CHCC adsorbed on Al/Cu-terminated η2-CuAl(001) (axes b < c < a) was studied in rev-vdW-DF2, where its minimum bond length from adsorbed-species carbon to surface aluminum equals 2.01 Å, its minimum bond length from adsorbed-species carbon to surface copper equals 2.18 Å, its longest C–C bond in the adsorbed species equals 1.35 Å and its length of the C–H bond in the adsorbed state equals 1.09 Å.
CH3CHNCH3 adsorbed on Al-terminated NiAl(100) was studied in rev-vdW-DF2, where its minimum bond length from adsorbed-species carbon to surface aluminum equals 2.09 Å, its minimum bond length from adsorbed-species nitrogen to surface aluminum equals 1.98 Å, its C–C bond length in the adsorbate equals 1.52 Å and its longest C-N bond length in the adsorbate equals 1.52 Å.
Within rev-vdW-DF2, adsorbed CH3CHNCH3 on Al-terminated Ni2Al3(10-11) is found to have a minimum bond length from adsorbed-species carbon to surface aluminum of 2.09 Å, a minimum bond length from adsorbed-species nitrogen to surface aluminum of 1.98 Å, a C–C bond length in the adsorbate of 1.53 Å and a longest C-N bond length in the adsorbate of 1.51 Å.